Calculated properties

* LiRuS3 (R-3): rMGGAC reflectance at 589 nm 39.73 %, refractive index at 589 nm 1.466, extinction coefficient at 589 nm 1.910, refractive index at 193 nm 1.339, extinction coefficient at 193 nm 1.010